Crystal; Method; Remark; Activation barrier from reactants adsorbed at infinite separation [eV]
surface reaction C2H2* + O* ⟶ CHC* + OH* on the Ru(10-15) slab; RPBE//rev-vdW-DF2; -; 1.64
surface reaction C2H5* + O* ⟶ CH3CH* + OH* on the Mo(110) slab; RPBE//rev-vdW-DF2; -; 1.41
surface reaction RhCl(PF3)2* + B* ⟶ Rh(PF3)2* + BCl* on the Rh(211) slab; RPBE//rev-vdW-DF2; "a bond is so stretched that an adsorbate may be little more than its pieces; the barrier may be far too high, as the path may not begin at the reactant's lowest pose; the path may not begin at the reactant's pose"; 1.40